Calculated properties

| Crystal | Space group | Theory | Effective mass of electrons in the (001) plane [m_e] | Electron effective mass along c [m_e] |
|---|---|---|---|---|
| trigonal MnSnTeO6 | P321, no. 150 | r2SCAN+U | 0.30 | 0.36 |
| tetragonal CaAl2Se4 | I422, no. 97 | r2SCAN+rVV10 | 0.69 | 0.25 |